Calculated properties

DFT-HSE06 gives Nd(NO3)3·6H2O in P-1 (remark: 4f levels left out) a calculated smallest direct gap of 5.37 eV. DFT-HSE06 predicts that Tl3As2F9 in P-3m1 has a calculated smallest direct gap of 4.36 eV, a bandgap calculated with spin–orbit coupling (SOC) of 3.29 eV and a calculated smallest direct gap including spin–orbit coupling (SOC) of 3.76 eV.